First-principles data

- ZB indium monophosphide, platinum at the indium position, net spin 3 μB at charge 0 and 2 μB at charge -1: HSE06 (remark: the spin is unsure; from an extrapolated curve; such barriers missed their lab check, and real ones can be far lower) classical electron trapping barrier from configuration-coordinate potential energy curves, defect charge 0 before capture 0.24 eV, classical hole trapping barrier from configuration-coordinate potential energy curves, defect charge -1 before capture 0.44 eV
- ordered Hf$_{0.5}$Zr$_{0.5}$O$_2$ (No. 7), defect pair of carbon at the oxygen position and hydrogen at an interstitial site, on the O site with 2 Hf + 2 Zr neighbours at a mean 2.19 Å, net spin 1 μB at charge -2 and 0 μB at charge -3, in a metastable form at charge -2: HSE06 (remark: one charge is never the lowest (negative U); the host also self-traps holes; from an extrapolated curve; such barriers missed their lab check, and real ones can be far lower) classical hole trapping barrier from configuration-coordinate potential energy curves, defect charge -3 before capture 1.32 eV
- tetragonal strontium titanium oxide, technetium at the titanium position, net spin 1 μB at charge +2 and 2 μB at charge +1: DD-r2SCAN (remark: depends on the cell's size; may include a distortion of the host itself; from an extrapolated curve; such barriers missed their lab check, and real ones can be far lower) classical electron trapping barrier from configuration-coordinate potential energy curves, defect charge +2 before capture 0.44 eV, classical hole trapping barrier from configuration-coordinate potential energy curves, defect charge +1 before capture 0.13 eV
- wurtzite aluminium nitride, defect pair of silicon at the aluminum position and a nitrogen vacancy defect, net spin 1 μB at charge -1 and 0 μB at charge -2, in a metastable form at charge -2: HISS (remark: one charge is never the lowest (negative U); such barriers missed their lab check, and real ones can be far lower) classical electron trapping barrier from configuration-coordinate potential energy curves, defect charge -1 before capture 0.01 eV, Marcus barrier for conduction-band electron capture by the -1 charge state 0.01 eV
- zincblende gallium monoarsenide, bismuth at the gallium position, net spin 0 μB at charge +2 and 1 μB at charge +1: HSE06 (remark: from an extrapolated curve; such barriers missed their lab check, and real ones can be far lower) classical electron trapping barrier from configuration-coordinate potential energy curves, defect charge +2 before capture 1.30 eV
- corundum (aluminium oxide), germanium at the aluminum position, net spin 1 μB at charge 0 and 0 μB at charge -1: DD-r2SCAN (remark: one charge is never the lowest (negative U); such barriers missed their lab check, and real ones can be far lower) classical electron trapping barrier from configuration-coordinate potential energy curves, defect charge 0 before capture 0.44 eV, Marcus barrier for conduction-band electron capture by the 0 charge state 0.47 eV
- β-gallia, defect pair of nitrogen at the oxygen position and an oxygen vacancy defect, on the O site with 3 Ga neighbours at a mean 1.91 Å and the O site with 4 Ga neighbours at a mean 2.01 Å, net spin 1 μB at charge 0 and 0 μB at charge -1, in a metastable form at charge -1: r2SCAN (remark: one charge is never the lowest (negative U); such barriers missed their lab check, and real ones can be far lower) classical electron trapping barrier from configuration-coordinate potential energy curves, defect charge 0 before capture 0.05 eV, Marcus barrier for conduction-band electron capture by the 0 charge state 0.05 eV
- bixbyite In2O3 (Ia-3), Y on In's site, on the In site with 6 O neighbours at a mean 2.19 Å, net spin 1 μB at charge +1 and 0 μB at charge 0: DD-r2SCAN (remark: such barriers missed their lab check, and real ones can be far lower) classical electron trapping barrier from configuration-coordinate potential energy curves, defect charge +1 before capture 0.40 eV
- diamond (carbon), substitutional selenium, net spin 1 μB at charge +1 and 0 μB at charge 0: HISS (remark: from an extrapolated curve; such barriers missed their lab check, and real ones can be far lower) classical electron trapping barrier from configuration-coordinate potential energy curves, defect charge +1 before capture 0.80 eV
- rutile TiO2 (P42/mnm), Au on Ti's site, net spin 0 μB at charge +1 and 1 μB at charge 0: DD-r2SCAN (remark: one charge is never the lowest (negative U); depends on the cell's size; the host also self-traps holes; a lower state was found; such barriers missed their lab check, and real ones can be far lower) classical hole trapping barrier from configuration-coordinate potential energy curves, defect charge 0 before capture 0.16 eV, E$_b$ (Marcus), hole capture, q = 0 0.13 eV
- β-trisilicon tetranitride (No. 176), defect pair of boron at the silicon position and antisite silicon on the nitrogen sublattice, on the N site with 3 Si neighbours at a mean 1.74 Å, net spin 1 μB at charge -1 and 0 μB at charge -2, in a metastable form at charge -1: r2SCAN (remark: one charge is never the lowest (negative U); the same atoms are lower as another defect; from an extrapolated curve; such barriers missed their lab check, and real ones can be far lower) classical hole trapping barrier from configuration-coordinate potential energy curves, defect charge -2 before capture 1.26 eV
- rocksalt magnesium monoxide, boron at the magnesium position, net spin 1 μB at charge 0 and 0 μB at charge -1: HSE06 (remark: one vibration describes it poorly; such barriers missed their lab check, and real ones can be far lower) classical electron trapping barrier from configuration-coordinate potential energy curves, defect charge 0 before capture 0.72 eV
- wurtzite GaN (P63mc), P on N's site next to a vacancy of N, net spin 1 μB at charge +2 and 0 μB at charge +1: HISS (remark: one charge is never the lowest (negative U); such barriers missed their lab check, and real ones can be far lower) classical electron trapping barrier from configuration-coordinate potential energy curves, defect charge +2 before capture 1.45 eV, Marcus barrier for conduction-band electron capture by the +2 charge state 1.53 eV, classical hole trapping barrier from configuration-coordinate potential energy curves, defect charge +1 before capture 0.00 eV, E$_b$ (Marcus), hole capture, q = +1 0.00 eV
- zincite (zinc monoxide), defect pair of nitrogen at the oxygen position and a zinc vacancy defect, net spin 2 μB at charge -1 and 1 μB at charge -2: HSE06 (remark: one charge is never the lowest (negative U); the carrier changes its orbital on the way; from an extrapolated curve; such barriers missed their lab check, and real ones can be far lower) classical hole trapping barrier from configuration-coordinate potential energy curves, defect charge -2 before capture 0.26 eV
- zincblende gallium monophosphide (No. 216), zirconium at the gallium position, net spin 1 μB at charge 0 and 2 μB at charge -1: DD-r2SCAN (remark: such barriers missed their lab check, and real ones can be far lower) classical electron trapping barrier from configuration-coordinate potential energy curves, defect charge 0 before capture 0.37 eV, Marcus barrier for conduction-band electron capture by the 0 charge state 0.36 eV
- 4H-carborundum, defect pair of chlorine at the carbon position and hydrogen at an interstitial site, on the hexagonal site of C, net spin 1 μB at charge +1 and 0 μB at charge 0, in a metastable form at charge +1: HISS (remark: from an extrapolated curve; such barriers missed their lab check, and real ones can be far lower) classical hole trapping barrier from configuration-coordinate potential energy curves, defect charge 0 before capture 2.42 eV
- monoclinic zirconium oxide, carbon at the oxygen position, on the O site with 3 Zr neighbours at a mean 2.09 Å, net spin 1 μB at charge +5 and 0 μB at charge +4, in a metastable form at charge +4: DD-r2SCAN (remark: it has rearranged away from the named sites; one charge is never the lowest (negative U); the host also self-traps holes; such barriers missed their lab check, and real ones can be far lower) classical hole trapping barrier from configuration-coordinate potential energy curves, defect charge +4 before capture 0.31 eV, E$_b$ (Marcus), hole capture, q = +4 0.23 eV
- cubic Y2O3 (Ia-3), Mn on Y's site, on the Y site with 6 O neighbours at a mean 2.28 Å, net spin 4 μB at charge 0 and 5 μB at charge -1: r2SCAN (remark: the carrier changes its orbital on the way; the host also self-traps holes; from an extrapolated curve; such barriers missed their lab check, and real ones can be far lower) classical hole trapping barrier from configuration-coordinate potential energy curves, defect charge -1 before capture 0.12 eV
- zincblende gallium(III) antimonide, antisite gallium on the antimony sublattice, net spin 1 μB at charge -1 and 0 μB at charge -2: HISS (remark: such barriers missed their lab check, and real ones can be far lower) classical electron trapping barrier from configuration-coordinate potential energy curves, defect charge -1 before capture 0.28 eV
- monoclinic hafnium dioxide, defect pair of indium at the hafnium position and lutetium at the hafnium position, net spin 1 μB at charge -1 and 0 μB at charge -2, in a metastable form at charge -1: r2SCAN (remark: one charge is never the lowest (negative U); the pair isn't bound at some charges; depends on the cell's size; the host also self-traps holes; from an extrapolated curve; such barriers missed their lab check, and real ones can be far lower) classical hole trapping barrier from configuration-coordinate potential energy curves, defect charge -2 before capture 0.00 eV, E$_b$ (Marcus), hole capture, q = -2 0.00 eV
- hexagonal lanthanum(III) oxide (No. 164), iron at the lanthanum position, net spin 5 μB at charge 0 and 4 μB at charge -1: DD-r2SCAN (remark: the carrier changes its orbital on the way; one vibration describes it poorly; the host also self-traps holes; such barriers missed their lab check, and real ones can be far lower) classical hole trapping barrier from configuration-coordinate potential energy curves, defect charge -1 before capture 1.70 eV, E$_b$ (Marcus), hole capture, q = -1 0.67 eV
- indium gallium zinc oxide (InGaZnO$_4$) (No. 10), defect pair of tin at the gallium position and a gallium vacancy defect, with its cations ordered, net spin 2 μB at charge 0 and 1 μB at charge -1: HSE06 (remark: one charge is never the lowest (negative U); the spin is unsure; the carrier changes its orbital on the way; from an extrapolated curve; such barriers missed their lab check, and real ones can be far lower) classical electron trapping barrier from configuration-coordinate potential energy curves, defect charge 0 before capture 0.11 eV, classical hole trapping barrier from configuration-coordinate potential energy curves, defect charge -1 before capture 0.04 eV